Calculated properties

| crystal | space group | case | method | remark | density of states N(E) averaged over approximately EF ± 0.4 eV [states/eV per atom] |
|---|---|---|---|---|---|
| dhcp Al | P63/mmc | neutral Al vacancy (site 2 of 2), 48-atom cell | LAK | doubtful | 0.378 |